First-principles data

Compound & Case & Functional & Remark & Log10 of the rate constant of the reaction from the adsorbed state in s⁻¹ (400 °C) \\
\hline
amorphous SiO2 with 4.1 OH per nm² & reaction O-[C10H23Si]* + MoO2Cl2 → O-MoOCl2(O[C10H23Si])* at a full inhibitor layer of (dimethylamino)dimethyl(octyl)silane (bound by SiMe2(nOct)(NMe2) + H* → SiC10H23* + C2H7N; 2.8 per nm²), less one molecule per cell,, 1.45 nm² cell, gas at 10 Pa & transition-state theory on optB88-vdW//r2SCAN+rVV10 & not checked against measurements; one patch of a glass that a learned potential made; the reference layer relaxed to a lower form; the slab has a lower form; with estimated vibrations & 0.0 \\